Computed values

amorphous Ga2O3 (a-Ga2O3), Ga atom (bonded to 5 O; 3.87 Å from the defect) at an O vacancy (charge +2; the missing O was bonded to 3 Ga; nearest metals Ga at 2.4 Å, Ga at 2.7 Å, Ga at 2.8 Å, Ga at 3.0 Å and Ga at 3.0 Å) | HSE06 on r2SCAN geometries (remark: such values missed their lab check; a learned potential made the glass; the sign means little, as η is near 1) | quadrupole coupling C_Q of ⁷¹Ga -20.5 MHz
cobalt (P63/mmc), free-standing wire, 1.19 nm across and running along [10-10],, 46 atoms per unit cell, T = 300 K, transport along the wire axis | RPBE on rescaled PBEsol geometries (remark: not checked against measurements; a lower magnetic state may have been missed) | ballistic conductance 12.3 G₀ | ballistic conductance per cross-sectional area 0.814 ×10¹⁵ S/m² | ratio to the bulk's ballistic conductance per area 0.786 | ratio to the bulk's conductivity (at the same constant relaxation time) 0.720 | share of the ballistic conductance in the majority spin channel 57 %
H2 + I → HI + H, all adsorbed, on Si-terminated HfSi(210) (axes b < c < a) | harmonic transition-state theory on optB88-vdW//rev-vdW-DF2 (remark: the same calculation in rev-vdW-DF2 missed its lab check on barriers) | log10 of the forward rate constant in s⁻¹ (200 °C, per site at unit coverages) -2.7 | log10 of the forward rate constant in s⁻¹ (300 °C, per site at unit coverages) -0.1 | log10 of the forward rate constant in s⁻¹ (400 °C, per site at unit coverages) 1.7 | log10 of the backward rate constant in s⁻¹ (300 °C, per site at unit coverages) 11.0
bilayer heterojunction with a WSe2 top layer and a polar CuBiP2Se6 bottom layer, 2×2 stacked on 1×1, lattice mismatch accommodated by straining the polar layer, polarized away from WSe2 with its Cu on the far side | optB86b-vdW (remark: not checked against measurements; sensitive to the choice of valence shells) | interlayer binding energy 19.94 meV/Å² | interlayer spacing between the facing atomic planes 3.380 Å
C (Fd-3m), Sb on C's site, charge 0, spin 1/2, about C3v symmetry, nucleus: C with 3 C at 1.51 Å and 1 Sb at 1.89 Å, 1.89 Å from the atom with the most spin | r2SCAN on HSE06 geometries (remark: the cell is far too small for this state) | net spin on the atom (in its Voronoi cell) 0.012 electrons
hydroxylated rutile SnO2(110) with 4.7 terminal and 4.7 bridging OH groups per nm², reaction O-H* + Sn(NEtMe)4 → O-Sn(NEtMe)3* + HNEtMe (first ligand exchange), 1.29 nm² supercell | RPBE//r2SCAN+rVV10 (remark: not checked against measurements; other bonds change too; sensitive to the slab's thickness) | adsorption energy before reaction (negative if bound) 0.76 eV | reaction energy (from the separated reactants to the separated products) 0.19 eV | reaction energy (from the separated reactants to the adsorbed products, before desorption) 0.43 eV | desorption energy of the gaseous product -0.25 eV
bare monoclinic HfO2(001), Al atom (bonded to 3 C, and to O of the surface) of intact adsorbed AlMe3, coverage 0.95 per nm² | HSE06 ΔSCF on r2SCAN+rVV10 geometries (remark: not checked against measurements; the surface is metastable, as it has a lower form; at best metastable, as a reacted form is lower) | core-level Al 2p3/2 binding-energy shift (relative to Al bonded to 3 C in gaseous AlMe3) -1.13 eV
otherwise H-covered 4H-SiC(11-20), reaction GeH4(g) → GeH3* + H* (dissociative adsorption; GeH3 goes to the C atom and H to the Si atom) at two bonded surface atoms (bare Si and bare C), 1.07 nm² cell | transition-state theory on RPBE//r2SCAN+rVV10 (remark: r2SCAN+rVV10 missed its lab check on barriers) | log10 of the rate of crossing the barrier in s⁻¹ (from the gas at 1 Torr, per free site, 1100 °C) 0.7 | log10 of the rate of crossing the barrier in s⁻¹ (from the gas at 1 Torr, per free site, 1350 °C) 1.1 | log10 of the rate of crossing the barrier in s⁻¹ (from the gas at 1 Torr, per free site, 1600 °C) 1.4
hydroxylated (1-102)-oriented α-Al2O3 slab with 4.1 singly coordinated and 4.1 bridging OH groups per nm², surface Al atom (bonded to 5 O, and to O of the adsorbate; 1.6 Å below the adsorbate-free surface's top heavy atom; one of 2 alike) beside reacted acetylacetone (enol) (split into C5H7O2 (on Al) and H (on O)), areal coverage of 0.82 per square nanometer | r2SCAN ΔSCF on r2SCAN+rVV10 geometries (remark: its calibration, in a metal, may not carry over; other products may be lower) | core-level Al 2p3/2 binding energy (from the vacuum level of the adsorbate-free surface, calibrated to one measured line) 79.49 eV
Ge-doped BAs (F-43m, 5.7×10²⁰ cm⁻³, 1.56% of As sites substituted), neutral dopants arranged periodically, fixed undoped r2SCAN cell, without spin-orbit interaction | HSE06 on r2SCAN geometries (remark: this method missed its lab check) | optical effective mass (undoped host with as many holes in rigid bands) 0.334 m_e | unscreened plasma energy (undoped host with as many holes in rigid bands) 1.53 eV
m-zirconium dioxide, La-Ge pair (LaZr–GeZr), charge 0, spin 1/2, about C1 symmetry, nucleus: O with 3 Zr at 2.13 to 2.18 Å and 1 O at 2.15 Å, with the most spin | r2SCAN on HSE06 geometries (remark: a lower, rearranged state exists; in a test radical the isotropic part was over 25% off the all-electron value) | isotropic ¹⁷O hyperfine coupling a -92.1 MHz | axial ¹⁷O hyperfine coupling b (A∥ = a + 2b) -85.3 MHz
F-covered SiO2(0001) (α-quartz, 9.7 F/nm²), etch step (*O)SiF3 + HF(g) + NH3(g) → *OH + NH3(g) + SiF4(g) (HF breaking the last Si-O back bond, with NH3 as the proton's relay; once the site has reacted with 1 HF), cell area 1.44 nm² | r2SCAN+rVV10 (remark: this method missed its lab check on barriers; a barrierless path may exist) | activation barrier (from an intermediate) 0.71 eV | transition-state energy (relative to the separated reactants) -0.52 eV | reverse barrier (from the adsorbed products) 0.90 eV | overall barrier (largest rise from any state to a later one, desorption included) 1.33 eV
Ru (P6_3/mmc), pair of off-center substitutional F atoms on Ru sites, 96-site supercell, 3.73 Å apart, on lattice sites 3.79 Å apart, sharing no host neighbours, each F beside 3 Ru | RPBE on rescaled r2SCAN geometries (remark: the same calculation in r2SCAN missed its lab check on indium's pairs in Cu and Ag; may include binding to the vacancy beside F) | binding energy (positive if they attract) 0.002 eV
amorphous La2Hf2O7, reaction La-O + HF → La-F + H-O of one molecule with one La-O bond, at one 2.58 Å bond picked as typical, with the attacked La bonded to 9 O, and the leaving O to 2 Hf and 2 La at angles of 92°, 98° and 140° to the bond, in the product | r2SCAN+rVV10 (remark: a learned potential made the glass; other bonds change too; the molecule falls apart with no barrier; the attacked bond doesn't fully break) | distance from the attacked La to the leaving O 2.68 Å | distance from the attacked La to the molecule's F 2.27 Å | distance from the molecule's F to the transferred H 3.59 Å | distance from the leaving O to the transferred H 1.00 Å
pristine AlN(10-10), ordered monolayer of the amine C12H27N (R-NH2 → RNH2*, R = dodecyl), molecules packed at 4.32 per nm², 2 to a cell | r2SCAN+rVV10 on rev-vdW-DF2 geometries (remark: this kind of calculation missed its lab check; such changes were mostly too negative; protons moved, so the layer isn't quite the equation's product) | change in work function on coating (the step in the vacuum level, with no band bending) -0.56 eV
zincblende gallium(III) arsenide (F-43m), Rh in an interstitial position (Rh_i), total magnetic moment 2 μB for q = +1 and 1 μB for q = 0 | DD-r2SCAN (remark: such values missed their lab check) | vertical emission energy if radiative (electron capture at charge +1) 0.39 eV | vertical photoionization energy (electron release from charge 0) 0.77 eV | vertical emission energy if radiative (hole capture at charge 0) 0.58 eV | vertical photoionization energy (hole release from charge +1) 0.96 eV
non-crystalline In–Ga–Zn oxide with [In]:[Ga]:[Zn] = 1:4:1, 102 O atoms, sample 6, generated by quenching, no defect introduced | HSE06 on r2SCAN geometries (remark: such values missed their lab check; a learned potential made the glass) | mean size of the quadrupole coupling C_Q of ¹⁷O (over all) 5.05 MHz | mean size of the quadrupole coupling C_Q of ¹⁷O (over the 86 bonded to 3 metals) 5.36 MHz | mean size of the quadrupole coupling C_Q of ¹⁷O (over the 14 bonded to 4 metals) 3.06 MHz
magnesium zinc selenide MgZnSe2 (P-4m2), Mo in an interstitial position (Mo_i), chemically ordered alloy, elemental reservoirs (Δμi = 0 for all species) | HSE06 (remark: a lower state may be missing; a hybrid suits this metal reservoir poorly; not checked against measurements) | formation energy with Fermi level in mid gap 3.51 eV | most stable charge with Fermi level in mid gap 2 e | formation energy with Fermi level at valence band top (charge +3) -0.24 eV | formation energy with Fermi level at valence band top (charge +2) 0.56 eV | formation energy with Fermi level at valence band top (charge +1) 2.17 eV | formation energy with Fermi level at valence band top (charge 0) 4.74 eV
Ru at the Mo(110)/TaN(0001) coincidence interface with N-terminated WC-type TaN, interfacial solute density of one atom per 1.05 nm², 15:14 surface cells in coincidence at 0.4°, TaN side strained by 1.4% and -0.7% | r2SCAN (remark: not checked against measurements; an idealized interface, with no sites tried inside the TaN) | segregation energy from a substitutional site in bulk Mo (negative if bound) (most stable site) -0.65 eV
Dy2O3 (Ia-3), interstitial As, in the growth that favours it most, with chemical potentials relative to the elements of 0 eV for As | r2SCAN with HSE06 band edges (remark: a lower state may be missing; the guest's 4f shell is frozen; not checked against measurements) | formation energy with Fermi level at valence band top (charge +2) -0.92 eV | formation energy with Fermi level at valence band top (charge +1) 1.39 eV
β-Si3N4(0001) slab terminated by 6.0 OH and 6.0 NH per square nanometer of surface, Cl atom (bonded to B; one of 2 alike) of intact adsorbed BCl3, areal coverage of 0.67 per square nanometer | r2SCAN+rVV10 (remark: the surface is metastable, as it has a lower form; a bond of the surface opens) | bond length Cl-B 1.81 Å | height above the adsorbate-free surface's top heavy atom 2.2 Å
clean InAs(110) surface, surface In atom (bonded to 3 As, and to O of the adsorbate; 0.6 Å below the adsorbate-free surface's top heavy atom; one of 2 alike) beside the adsorbed product of the step MoO2Cl2 → MoO2Cl* + Cl*, areal coverage of 0.64 per square nanometer | HSE06 ΔSCF on r2SCAN+rVV10 geometries (remark: its lab check passed, but had no case like this; the product may have lower forms) | core-level In 3d5/2 binding-energy shift (relative to the substrate's own line) 0.10 eV
the reaction CH3OH* → CH3O* + H* on Ir(111) precovered with 1.9 (Cp) per nm², 1.61 nm² cell | RPBE//rev-vdW-DF2 (remark: the layer has a lower arrangement that the search missed; any barrier to entering the layer is left out) | energy of the transition state relative to the gas-phase reactant 0.92 eV
amorphous In2O3 (a-In2O3), In atom (neighbours O at 2.08, 2.10, 2.16 and 2.20 Å; H at 1.88 Å; nearest metal In at 3.23 Å; 1.88 Å from the defect) at an O vacancy holding one H (charge +1; as H on metal; the missing O was bonded to 3 In; nearest metals In at 2.1 Å, In at 2.2 Å, In at 2.3 Å, In at 3.1 Å and In at 3.2 Å) | r2SCAN (remark: not checked against measurements; a learned potential made the glass; without the cell's charged background, about 0.2 eV higher per unit of positive charge; with the core hole its sign may differ) | initial-state In 1s binding-energy shift (relative to its element's mean in the defect-free film) 0.22 eV | initial-state In 1s binding-energy shift (relative to the same atom without the defect) 0.36 eV
reaction Zr(CH3O)(MeCp)2(CH3)* → Zr(CH3O)(MeCp)2(CH2)* + H* on Al-terminated D023-ZrAl3(110) | optB88-vdW//rev-vdW-DF2 (remark: this method puts whole depositions too far uphill) | reaction energy (each species adsorbed separately) -0.64 eV
reaction Al(CH3CH(CH2)CH3)2(EtCp)* → Al(CH3CH(CH2)CH3)(EtCp)* + CH3CH(CH2)CH3* on Al-terminated NiAl(100) | r2SCAN+rVV10//rev-vdW-DF2 (remark: this method puts whole depositions too far uphill; a bond is so stretched that an adsorbate may be little more than its pieces; an adsorbate's ring lies on the surface, and has nearly left its metal) | reaction energy (each species adsorbed separately) -0.55 eV
Ti2N (P42/mnm), P migration by the interstitial mechanism, at rest P takes a site of N and pushes that atom out, at the highest saddle for diffusion along [001], P next to 6 Ti and 2 N | r2SCAN | vibrational energy ħω of P in the fixed host (lower of two modes across the path) 54 meV | vibrational energy ħω of P in the fixed host (higher of two modes across the path) 69 meV
H abstraction from adsorbed AlH3(N(CH3)3) to give adsorbed AlH2(N(CH3)3) and adsorbed H on Mo(110) with 5.3 I nm⁻² preadsorbed, supercell area of 1.12 nm² | harmonic transition-state theory on RPBE//rev-vdW-DF2 (remark: may be too fast, as any rise to the separated fragments isn't counted) | log10 of the reaction probability per collision from the gas (300 °C, if the layer doesn't block it) 0.0
low-density a-InGaZnO4 (ρ = 5.53 g/cm³), O atom (bonded to 2 Ga and 1 Zn; 2.80 Å from the defect) at two interstitial H from a split H2 (charge 0; as one H on metal and a hydroxyl; the metals nearest to either H are Zn at 1.6 Å, Ga at 2.4 Å, Zn at 2.5 Å, Ga at 2.6 Å and Zn at 2.7 Å) | r2SCAN (remark: not checked against measurements; a learned potential made the glass; with the core hole its sign may differ) | initial-state O 1s binding-energy shift (relative to its element's mean in the defect-free film) -0.25 eV | initial-state O 1s binding-energy shift (relative to the same atom without the defect) 0.24 eV
5-coordinate surface site on α-AlF3(01-12), ligand transfer F* + SiCl3(CH3) → Cl* + SiFCl2(CH3), which hands Cl to a top Al atom (originally bonded to 5 F), 1.92 nm² supercell | rev-vdW-DF2//r2SCAN+rVV10 (remark: not checked against measurements) | energy of the most strongly bound state found (relative to the separated reactants) -1.28 eV
Ag(111) clean surface, reaction ZnEt2 → ZnEt* + Et* (dissociative adsorption), 1.15 nm² supercell | transition-state theory on rev-vdW-DF2//r2SCAN+rVV10 (remark: r2SCAN+rVV10 missed its lab check on barriers) | log10 of the rate constant of crossing the barrier in s⁻¹ (from the adsorbed state, 400 °C) 10.2
B-niobium(V) oxide, Au dopant on a Nb site (AuNb) | r2SCAN (remark: the spin is unsure) | unpaired electrons (charge +4) 2 | unpaired electrons (charge +3) 1 | unpaired electrons (charge 0) 0.0 | unpaired electrons (charge -2) 0.0 | unpaired electrons (charge -3) 1 | unpaired electrons (charge -4) 0.0